## bare Mo(110) vs. a-SiO2 (4.1 OH/nm²), initial uptake of tetrakis(dimethylamido)zirconium with no inhibitor, precursor at 10 Pa
transition-state theory on optB88-vdW//r2SCAN+rVV10 (no better than guessing on published processes) results
remark: r2SCAN+rVV10 missed its lab check on sticking probabilities; first steps on ideal surfaces, not a film's selectivity; one patch of a glass that a learned potential made; the slab has a lower form; this approach missed its lab check on selectivity; uptake on Mo(110) may be too high; uptake on SiO2 may be too high
log10 of the uptake rate on Mo(110) over that on SiO2 (150 °C): 0.0
log10 of the uptake rate on Mo(110) over that on SiO2 (250 °C): 0.0
log10 of the uptake rate on Mo(110) over that on SiO2 (350 °C): 0.0